Simulation summary

short-circuited TiN(111)/wz-Al0.67Sc0.33N(0001)/TiN(111) heterostructure with each electrode terminated by its Ti plane, 8 cation planes thick, ordered alloy with zigzag chains of the rarer cation, rock-salt TiN strained to fit the film, abrupt single-domain model, polarized from bottom to top, with one added H atom in the layer of cation plane 3 from the bottom, one per 55 Å², neutral cell, planes counted from the interface that the polarization points away from; r²SCAN+rVV10 (remark: not checked against measurements; the electrode is strained by up to 5.6%); local band energy relative to E_F in cation plane 1, with the defect minus without: -0.11 eV; local band energy relative to E_F in cation plane 2, with the defect minus without: -0.48 eV; local band energy relative to E_F in cation plane 3, with the defect minus without: -0.86 eV; local band energy relative to E_F in cation plane 4, with the defect minus without: -0.59 eV; local band energy relative to E_F in cation plane 5, with the defect minus without: -0.46 eV; local band energy relative to E_F in cation plane 6, with the defect minus without: -0.33 eV
amorphous In-Ga-Zn oxide (In:Ga:Zn = 1:3:6), Zn atom (bonded to 4 O; 3.70 Å from the defect) at an O vacancy (charge +2; the missing O was bonded to 4 Zn; nearest metals Zn at 2.4 Å, Zn at 2.8 Å, Zn at 3.0 Å, Zn at 3.1 Å and Ga at 3.6 Å); HSE06 on r²SCAN geometries (remark: such values missed their lab check; a learned potential made the glass; includes a lasting rearrangement of the glass); ⁶⁷Zn C_Q: 24.9 MHz